amorphous InGaZnO4, O atom (neighbours In at 2.10 Å (which has 5 O), In at 2.12 Å (5 O), In at 2.13 Å (5 O); 2.85 Å from the defect) at an O vacancy (charge +2; the missing O was bonded to 1 In, 1 Ga and 1 Zn; nearest metals Zn at 2.3 Å, In at 2.6 Å, Ga at 2.7 Å, Zn at 3.2 Å and In at 3.4 Å), 1 eV broadening, energy scale calibrated to ZnO's measured peak / LAK with a full core hole on r²SCAN geometries (remark: not checked against measurements; a learned potential made the glass) / X-ray absorption cross-section σ at O K-edge peak 1 of 3 1.24 Mb / cross section at the 2nd of 3 maxima in the O K-edge NEXAFS 0.48 Mb / peak absorption cross section σ_peak at the oxygen K edge (3rd peak out of 3) 0.51 Mb
a-In–Ga–Zn–O with cation ratio In:Ga:Zn = 4:2:3, O atom (of a hydroxyl; neighbours Zn at 2.03 Å (which has 4 O), Zn at 2.05 Å (5 O), In at 2.26 Å (5 O); H at 0.979 Å; 0.98 Å from the defect) at interstitial H (charge +1; as a hydroxyl; nearest metals Zn at 2.3 Å, Zn at 2.4 Å, Zn at 2.4 Å, In at 2.5 Å and Ga at 3.0 Å), broadening width 1 eV, energies corrected to reproduce the experimental peak in ZnO / r²SCAN with half a core hole (remark: not checked against measurements; a learned potential made the glass) / X-ray absorption cross section at the single peak of the oxygen K edge 1.61 Mb
amorphous In-Ga-O with In:Ga = 3:1, O atom (neighbours Ga at 1.86 Å (which has 4 O), In at 2.20 Å (5 O), In at 2.20 Å (6 O), In at 2.25 Å (5 O)), defect-free, melt-quenched sample 4, broadened by 1 eV, energy scale aligned to the experimental peak of ZnO / LAK with a full core hole on r²SCAN geometries (remark: not checked against measurements; a learned potential made the glass) / X-ray absorption cross-section σ at O K-edge peak 1 of 2 1.11 Mb / cross section at the 2nd of 2 maxima in the O K-edge NEXAFS 0.93 Mb
a-In–Ga–Zn–O with cation ratio In:Ga:Zn = 1:3:2, O atom (neighbours Ga at 1.82 Å (which has 5 O), Zn at 1.91 Å (4 O), Zn at 2.07 Å (5 O)), defect-free, melt-quenched sample 4, broadened by 1 eV, energy scale aligned to the experimental peak of ZnO / r²SCAN with half a core hole (remark: not checked against measurements; a learned potential made the glass) / X-ray absorption cross-section σ at O K-edge peak 1 of 4 0.97 Mb / cross section at the 2nd of 4 maxima in the O K-edge NEXAFS 1.03 Mb / peak absorption cross section σ_peak at the oxygen K edge (3rd peak out of 4) 1.01 Mb / σ_abs at the 4th of 4 O K-edge maxima 0.46 Mb
a-In–Ga–Zn–O with cation ratio In:Ga:Zn = 3:1:1, O atom (of a hydroxyl; neighbours Ga at 1.94 Å (which has 4 O), Zn at 2.06 Å (4 O); H at 0.972 Å; 0.97 Å from the defect) at interstitial H (charge +1; as a hydroxyl; nearest metals Ga at 2.4 Å, Zn at 2.7 Å, Zn at 2.8 Å, Zn at 2.9 Å and Ga at 3.0 Å), broadening width 1 eV, energies corrected to reproduce the experimental peak in ZnO / r²SCAN with a full core hole (remark: not checked against measurements; a learned potential made the glass) / X-ray absorption cross-section σ at O K-edge peak 1 of 3 1.28 Mb / cross section at the 2nd of 3 maxima in the O K-edge NEXAFS 1.35 Mb / peak absorption cross section σ_peak at the oxygen K edge (3rd peak out of 3) 0.56 Mb
a-In–Ga–Zn–O with cation ratio In:Ga:Zn = 2:1:2, O atom (neighbours Zn at 1.97 Å (which has 4 O), Zn at 2.04 Å (5 O), In at 2.11 Å (5 O), In at 2.18 Å (6 O)), defect-free, melt-quenched sample 4, broadened by 1 eV, energy scale aligned to the experimental peak of ZnO / r²SCAN with a full core hole (remark: not checked against measurements; a learned potential made the glass) / X-ray absorption cross-section σ at O K-edge peak 1 of 2 1.22 Mb / cross section at the 2nd of 2 maxima in the O K-edge NEXAFS 0.87 Mb
a-In–Ga–Zn–O with cation ratio In:Ga:Zn = 1:1:2, O atom (neighbours Zn at 1.93 Å (which has 4 O), In at 2.05 Å (5 O), In at 2.17 Å (5 O)), defect-free, melt-quenched sample 2, broadened by 1 eV, energy scale aligned to the experimental peak of ZnO / r²SCAN with a full core hole (remark: not checked against measurements; a learned potential made the glass) / X-ray absorption cross-section σ at O K-edge peak 1 of 2 1.02 Mb / cross section at the 2nd of 2 maxima in the O K-edge NEXAFS 0.78 Mb
am-Ga2O3, O atom (neighbours Ga at 1.91 Å (which has 5 O), Ga at 1.94 Å (5 O), Ga at 1.96 Å (5 O)), defect-free, melt-quenched sample 4, broadened by 1 eV, energy scale aligned to the experimental peak of ZnO / r²SCAN with a full core hole (remark: not checked against measurements; a learned potential made the glass) / X-ray absorption cross-section σ at O K-edge peak 1 of 3 1.36 Mb / cross section at the 2nd of 3 maxima in the O K-edge NEXAFS 0.86 Mb / peak absorption cross section σ_peak at the oxygen K edge (3rd peak out of 3) 0.65 Mb
am-In2O3, O atom (neighbours In at 2.04 Å (which has 4 O), In at 2.08 Å (6 O), In at 2.15 Å (5 O); 2.31 Å from the defect) at an O vacancy (charge 0; the missing O was bonded to 4 In; nearest metals In at 1.8 Å, In at 2.0 Å, In at 2.6 Å, In at 3.0 Å and In at 3.7 Å), broadening width 1 eV, energies corrected to reproduce the experimental peak in ZnO / LAK with a full core hole on r²SCAN geometries (remark: not checked against measurements; a learned potential made the glass; it may ionize in a larger cell) / X-ray absorption cross-section σ at O K-edge peak 1 of 4 0.81 Mb / cross section at the 2nd of 4 maxima in the O K-edge NEXAFS 0.75 Mb / peak absorption cross section σ_peak at the oxygen K edge (3rd peak out of 4) 0.72 Mb / σ_abs at the 4th of 4 O K-edge maxima 0.59 Mb
a-In–Ga–Zn–O with cation ratio In:Ga:Zn = 3:1:2, O atom (neighbours In at 2.10 Å (which has 5 O), In at 2.19 Å (5 O), In at 2.20 Å (6 O), In at 2.22 Å (6 O)), defect-free, melt-quenched sample 1, broadened by 1 eV, energy scale aligned to the experimental peak of ZnO / r²SCAN with half a core hole (remark: not checked against measurements; a learned potential made the glass) / X-ray absorption cross-section σ at O K-edge peak 1 of 2 1.22 Mb / cross section at the 2nd of 2 maxima in the O K-edge NEXAFS 0.92 Mb
amorphous In-Zn oxide (In:Zn = 1:1), O atom (neighbours Zn at 1.91 Å (which has 5 O), In at 2.16 Å (6 O), In at 2.21 Å (6 O), In at 2.26 Å (6 O)), defect-free, quenched sample 4, 1 eV broadening, energy scale calibrated to ZnO's measured peak / r²SCAN with half a core hole (remark: not checked against measurements; a learned potential made the glass) / X-ray absorption cross-section σ at O K-edge peak 1 of 2 0.94 Mb / cross section at the 2nd of 2 maxima in the O K-edge NEXAFS 0.85 Mb
amorphous In-Ga-Zn oxide (In:Ga:Zn = 1:3:6), O atom (neighbours Ga at 1.91 Å (which has 4 O), Zn at 1.93 Å (4 O), Zn at 2.01 Å (4 O), Zn at 2.11 Å (4 O)), defect-free, quenched sample 4, 1 eV broadening, energy scale calibrated to ZnO's measured peak / LAK with a full core hole on r²SCAN geometries (remark: not checked against measurements; a learned potential made the glass) / X-ray absorption cross-section σ at O K-edge peak 1 of 3 1.13 Mb / cross section at the 2nd of 3 maxima in the O K-edge NEXAFS 0.89 Mb / peak absorption cross section σ_peak at the oxygen K edge (3rd peak out of 3) 0.50 Mb
amorphous In-Ga oxide (In:Ga = 1:1), O atom (neighbours Ga at 1.84 Å (which has 4 O), Ga at 2.01 Å (5 O), In at 2.08 Å (6 O); 2.77 Å from the defect) at an O vacancy (charge +2; the missing O was bonded to 2 In and 1 Ga; nearest metals In at 2.1 Å, In at 2.4 Å, Ga at 2.6 Å, Ga at 3.6 Å and In at 3.7 Å), 1 eV broadening, energy scale calibrated to ZnO's measured peak / r²SCAN with a full core hole (remark: not checked against measurements; a learned potential made the glass; includes a lasting rearrangement of the glass) / X-ray absorption cross-section σ at O K-edge peak 1 of 4 1.00 Mb / cross section at the 2nd of 4 maxima in the O K-edge NEXAFS 0.94 Mb / peak absorption cross section σ_peak at the oxygen K edge (3rd peak out of 4) 0.41 Mb / σ_abs at the 4th of 4 O K-edge maxima 0.45 Mb
a-In–Ga–Zn–O with cation ratio In:Ga:Zn = 2:1:1, O atom (neighbours Ga at 1.84 Å (which has 4 O), Zn at 2.01 Å (4 O), In at 2.10 Å (5 O); 2.46 Å from the defect) at an O vacancy (charge +2; the missing O was bonded to 2 In and 1 Zn; nearest metals In at 2.2 Å, Zn at 2.4 Å, In at 2.4 Å, In at 3.1 Å and Zn at 3.2 Å), broadening width 1 eV, energies corrected to reproduce the experimental peak in ZnO / r²SCAN with half a core hole (remark: not checked against measurements; a learned potential made the glass) / X-ray absorption cross-section σ at O K-edge peak 1 of 3 1.27 Mb / cross section at the 2nd of 3 maxima in the O K-edge NEXAFS 0.68 Mb / peak absorption cross section σ_peak at the oxygen K edge (3rd peak out of 3) 0.52 Mb
a-In–Ga–Zn–O with cation ratio In:Ga:Zn = 10:1:1, O atom (neighbours In at 2.04 Å (which has 5 O), In at 2.14 Å (5 O), In at 2.17 Å (6 O)), defect-free, melt-quenched sample 4, broadened by 1 eV, energy scale aligned to the experimental peak of ZnO / LAK with a full core hole on r²SCAN geometries (remark: not checked against measurements; a learned potential made the glass) / X-ray absorption cross-section σ at O K-edge peak 1 of 3 1.03 Mb / cross section at the 2nd of 3 maxima in the O K-edge NEXAFS 0.73 Mb / peak absorption cross section σ_peak at the oxygen K edge (3rd peak out of 3) 0.37 Mb
a-In–Ga–Zn–O with cation ratio In:Ga:Zn = 5:1:6, O atom (neighbours Zn at 1.93 Å (which has 4 O), Zn at 1.96 Å (4 O), In at 2.09 Å (6 O)), defect-free, melt-quenched sample 3, broadened by 1 eV, energy scale aligned to the experimental peak of ZnO / r²SCAN with half a core hole (remark: not checked against measurements; a learned potential made the glass) / X-ray absorption cross-section σ at O K-edge peak 1 of 3 1.02 Mb / cross section at the 2nd of 3 maxima in the O K-edge NEXAFS 0.90 Mb / peak absorption cross section σ_peak at the oxygen K edge (3rd peak out of 3) 0.74 Mb